HSE run on diamond cubic Si (Fd-3m), Sn on Si's site next to Zn on Si's site, charge -1, spin 1/2, about C3v symmetry, nucleus: Si with 1 Zn at 2.33 Å and 3 Si at 2.33 to 2.35 Å, 3.83 Å from the atom with the most spin, mean of 3 alike finished: spin-up minus spin-down electron count in the atom's Voronoi cell = 0.030 electrons, integrated s spin density inside the atomic PAW sphere = 0.001 electrons, p-orbital spin population in the atom's PAW sphere = 0.010 electrons, Nd↑ − Nd↓ in the atom's PAW sphere = 0.002 electrons